Calculated properties

- PtTaS2Se2 [P2/m, no. 10], at 4 GPa: rev-vdW-DF2 volume 19.3 Å³/atom
- Mn2FePd9 [P-3m1], on the lattice of Mn2FeNi9: r2SCAN+rVV10 density of states within about 0.4 eV of the Fermi level 0.581 states/eV per atom, spin polarisation near the Fermi level 4.87 %, largest spin moment on one atom 3.730 μB
- Nb2WCo4Ag [Pmmm]: PET-OMat-S (machine-learned potential) lowest optical phonon at the zone centre (negative if imaginary) 96.61 cm⁻¹
- MoW2SiC4 [P3m1, no. 156], -3% biaxial strain in the (0001) plane, other dimensions held: HISS density of states within about 0.4 eV of the Fermi level 0.341 states/eV per atom
- La2AlGaO6 [R-3]: SevenNet-0 (machine-learned potential) shear modulus (Hill average) 76.87 GPa, Young's modulus (Hill average) 199.8 GPa, elastic constant C11 279.0 GPa, elastic constant C12 130.1 GPa, elastic constant C13 96.72 GPa, elastic constant C33 294.1 GPa
- PtCo2FeN [P4/mmm, no. 123]: DFT-PBEsol orbital moment of the most magnetic element 0.035 μB, Poisson's ratio (Hill average) 0.298, longitudinal speed of sound in a polycrystal 5.947 km/s, transverse speed of sound in a polycrystal 3.188 km/s, elastic Debye temperature 481.4 K
- ZrBaGeO5 [C2/c, no. 15]: HLE17 (remark: doubtful) hole mass (harmonic mean over directions) 3.904 m_e
- Nb2Mo3 [R-3m]: r2SCAN-L density of states within about 0.2 eV of the Fermi level 0.565 states/eV per atom